DFT results

According to optB88-vdW, orthorhombic ordered ReS1.5Te0.5 [#44] (on the lattice of W2S3Te) has a N(E) within ~0.4 eV of EF of 0.588 states/eV per atom.

At the WC level, hexagonal ScNbB4 [#191] shows a formation energy of -1.0 eV per atom.

According to HSE06@PBE, hexagonal ordered W0.25Mo0.75S1.5Se0.5 [#187] (+2.25% uniaxial strain along [11-20]) (remark: doubtful: the k-points may have missed a band edge, or a crossing of bands) has a theoretical E_gap of 1.2 eV.

At the DFT-LDA level, monoclinic ordered NbAs0.5P0.5 [#8] (+2% uniaxial strain along [001]) shows a volume per atom of 16 Å³/atom.

According to GGA-PBE, orthorhombic SrPbZr2O6 [#25] (+1.6% biaxial strain in the (010) plane, other dimensions held) (remark: doubtful) has a hole conductivity effective mass (directional harmonic mean) of 1.954 m₀.

According to GGA-PBE, rhombohedral In2NP [#160] has a N(E) within ~0.2 eV of EF of 0.121 states/eV per atom.

According to r2SCAN meta-GGA, tetragonal Nb4TiN5 [#139] (+0.5% biaxial strain in the (100) plane) has a N(E) within ~0.2 eV of EF of 0.424 states/eV per atom, an E_strained − E_unstrained of 0.876 meV per atom and an avg. in-plane stress (+ = tension) of 2.602 GPa.

At the PBE+U level, Rb2Ni2O3F2 [C2/m] shows a largest local magnetic moment (spin contribution) of 2.030 μ_B.

At the DFT-LDA level, SnSi11 [R3] (+3% biaxial strain in the (0001) plane) shows an out-of-plane strain ε⊥ for the (0001) orientation of -0.983 %.

According to GGA-PBEsol, hexagonal RbI [#194] (at 1 GPa, started as wurtzite) has an enthalpy difference with respect to the P63/mmc structure of 101.3 meV per atom.

According to GGA-PBE, a sheet of ordered As2Se1.5S1.5 (+2% uniaxial strain along a shortest lattice vector) has an E_strained − E_unstrained of -0.019 meV per atom and a uniaxial stress as force per unit width (positive for tension) of 0.087 N/m.

At the GGA-PBE level, monoclinic W2MoS5Se [#8] (+1% uniaxial strain along [010]) shows a conduction-band effective mass of 0.60 m₀.

According to DFT-LDA, hexagonal MoPI [#187] has a N(E) within ~0.2 eV of EF of 0.798 states/eV per atom.

According to GGA-PBEsol, Pd2GeSi [Pmc21] has a distance from silicon to the furthest atom in its first coordination sphere of 2.854 Å.

According to r2SCAN+rVV10, Se [P3121] (-3% biaxial strain in the (0001) plane) has a lowest zone-center optical phonon frequency (negative if imaginary) of 117.1 1/cm.

At the PBE+U level, rhombohedral CaNiMn3O8 [#166] shows a magnetic moment per atom of 0.8 μB per atom.

According to PET-OMat-S (machine-learned potential), hexagonal Rb6MnO4 [#186] (remark: not the ground state) has a polycrystalline shear modulus in the Voigt-Reuss-Hill approximation of 11.25 GPa, a VRH-averaged elastic modulus E of 29.27 GPa, a C11 of 37.65 GPa, a C12 of 15.59 GPa, a C13 of 15.64 GPa and a C33 of 54.69 GPa.

At the GGA-PBE level, KMgAs [P4/nmm] shows a volume per atom of 27 Å³/atom.

According to DFT-LDA, hexagonal MoTiN2 [#187] (on the lattice of ZrTiN2) has a N(E) within ~0.2 eV of EF of 0.690 states/eV per atom and an average vF of 3.100 10⁵ m/s.

According to rVV10, TaSiCSn [P3m1] has a N(E) within ~0.4 eV of EF of 0.657 states/eV per atom.

According to WC, tetragonal Co2Cu [#140] has a magnetic moment per atom of 1.1 μB per atom.

At the PET-OMat-S (machine-learned potential) level, cubic ordered Mo3Ga0.5Al0.5 [#200] shows a lowest zone-center optical phonon frequency (negative if imaginary) of 135.4 1/cm.

At the SCAN level, monoclinic KH2PO3Te [#8] (-1.2% uniaxial strain along [010]) shows a volume per atom of 16 Å³/atom.

At the PBE+D3(BJ) level, tetragonal Na2MgF4 [#139] shows a hole conductivity effective mass (directional harmonic mean) of 3.478 m₀, a polycrystalline shear modulus in the Voigt-Reuss-Hill approximation of 32.85 GPa, a VRH-averaged elastic modulus E of 82.89 GPa, a C11 of 119.5 GPa and a C12 of 20.86 GPa.

At the GGA-PBE level, Pb2HfNbO6 [I4mm] (on the lattice of Pb2HfTiO6) shows a N(E) within ~0.2 eV of EF of 0.381 states/eV per atom.

At the PBE+D3(BJ) level, trigonal ordered GaSe0.75S0.25 [#156] shows a formation energy of -0.6 eV per atom.

According to vdW-DF2, monoclinic Ga5AlP5As [#8] (+0.5% biaxial strain in the (001) plane) (remark: doubtful) has a conduction-band effective mass of 0.27 m₀.

According to GGA-PBE, a sheet of AuHO2 (remark: doubtful) has an ionization energy of 6.4 eV.

At the optB86b-vdW level, tetragonal ordered Ta0.5Nb0.5C [#123] shows a theoretical E_gap of 0.0 eV.

At the DFT-LDA level, hexagonal HfTe2 [#194] shows a volume per atom of 29 Å³/atom.

According to PBE+D3, tetragonal ordered Cd0.2Zn0.8Se [#119] (-3% biaxial strain in the (100) plane, other dimensions held) has a hole conductivity effective mass (directional harmonic mean) of 0.236 m₀, an E_strained − E_unstrained of 20.53 meV per atom and an avg. in-plane stress (+ = tension) of -4.848 GPa.

At the WC level, tetragonal RhNiAl2 [#123] (+2.4% uniaxial strain along [001]) shows a N(E) within ~0.2 eV of EF of 0.420 states/eV per atom and an average vF of 4.756 10⁵ m/s.